Simulation summary

lanthanum nickel oxide (La₂Ni₂O₅) (space group C2/c) was studied in r2SCAN+U, where its percent change in lattice parameter a per 1% change in volume equals 0.18, its percent change in lattice parameter b per 1% change in volume equals 0.47 and its percentage change in lattice constant c for a volume change of 1% equals 0.37.